Calculated properties

Formula  Symmetry  Method  Result
CrO2Cl2  P2_1  r2SCAN+rVV10  average Bader volume of Cr 7.9 Å³; average Bader volume of Cl 30.2 Å³; average Bader volume of O 17.0 Å³
PuO2(SO4)  P2_1/c  r2SCAN meta-GGA  computed direct band gap 1.70 eV; computed electronic band gap Eg with SOC included 1.61 eV